Calculated properties

## Gd2SiO7C in P-1, triclinic
DFT (r2SCAN) results
formation energy from the elements: -3.06 eV/atom